Task: estimate the r²SCAN result for ordered Sc0.5In0.5N [No. 129].
Answer: formation energy from the elements -1.0 eV atom⁻¹

Q: What does r²SCAN give for SnZn3Se2Te2 [No. 160] (remark: doubtful: it includes the strain energy of another functional's geometry)?
A: The formation energy from the elements is -0.4 eV atom⁻¹.

Q: What does GGA-PBEsol give for ordered Mg0.25Hg0.25Zn0.5S [No. 156]?
A: The formation energy from the elements is -0.8 eV atom⁻¹.

Q: What does PBEsol+D3(BJ) give for RbAgS [No. 194]?
A: The formation energy from the elements is -0.8 eV atom⁻¹.

Task: estimate the MACE-MPA-0 (machine-learned potential) result for Sr2BaBN3 [No. 123].
Answer: formation energy from the elements -0.9 eV atom⁻¹

Q: What does GGA-PBEsol give for Li2CaZnSb2 [No. 115]?
A: The formation energy from the elements is -0.5 eV atom⁻¹.

Task: estimate the r²SCAN result for Mg4Zn3Ga [No. 123].
Answer: formation energy from the elements -0.1 eV atom⁻¹

Q: What does GAM give for Hf5Se [No. 12]?
A: The formation energy from the elements is 0.0 eV atom⁻¹.

Task: estimate the HSE06 result for PbCdSn2Se4 [Pmmm] (remark: doubtful: it includes the strain energy of another functional's geometry).
Answer: formation energy from the elements -0.5 eV atom⁻¹

Q: What does GGA-PBEsol give for LiFeO3 [No. 148]?
A: The formation energy from the elements is -1.5 eV atom⁻¹.

Task: estimate the HSE06 result for ordered SnS0.25Se0.75 [No. 47].
Answer: formation energy from the elements -0.4 eV atom⁻¹

Q: What does r²SCAN+D3(BJ) give for CaZn4O5 [No. 139] (remark: doubtful: it includes the strain energy of another functional's geometry)?
A: The formation energy from the elements is -1.8 eV atom⁻¹.

Task: estimate the rev-vdW-DF2 result for SnTi2Se6 [No. 148].
Answer: formation energy from the elements -0.8 eV atom⁻¹

Task: estimate the r²SCAN+rVV10+SOC result for In4GeSb2S [No. 121].
Answer: formation energy from the elements -0.2 eV atom⁻¹

Task: estimate the r²SCAN result for SrYZn2Ga2 [No. 164].
Answer: formation energy from the elements -0.6 eV atom⁻¹

Q: What does MS1 give for SiGeN2O [No. 4]?
A: The formation energy from the elements is -1.2 eV atom⁻¹.

Q: What does r²SCAN+SOC give for Ta3TiCN3 [No. 99] (remark: doubtful: it includes the strain energy of another functional's geometry)?
A: The formation energy from the elements is -1.2 eV atom⁻¹.

Q: What does r²SCAN+D3(BJ)-ATM give for Ag3ScCl6 [R-3]?
A: The formation energy from the elements is -1.4 eV atom⁻¹.

Q: What does r²SCAN+D3(BJ)-ATM give for ordered ZnTe0.75Se0.25 [No. 215]?
A: The formation energy from the elements is -0.6 eV atom⁻¹.

Q: What does optB86b-vdW give for Mg2HgO3 [No. 15] (remark: doubtful: it includes the strain energy of another functional's geometry)?
A: The formation energy from the elements is -2.0 eV atom⁻¹.

Task: estimate the PET-OMat-S+D3(BJ) (machine-learned potential) result for ordered Rb0.5K0.5AuC2 [No. 139].
Answer: formation energy from the elements 0.2 eV atom⁻¹

Q: What does BEEF-vdW give for Ti3STe5 [No. 156]?
A: The formation energy from the elements is -0.8 eV atom⁻¹.

Task: estimate the r²SCAN result for Nb2O5 [No. 43] (remark: doubtful: it relaxed to a cell whose proportions differ from the given one's by over 8%).
Answer: formation energy from the elements -2.6 eV atom⁻¹
Experiment gives Nb2O5 (phase not stated) a formation enthalpy of -1940 kJ/mol (298 K).

Q: What does MACE-MPA-0+D3(BJ) (machine-learned potential) give for SnPbTi2O6 [No. 99]?
A: The formation energy from the elements is -2.5 eV atom⁻¹.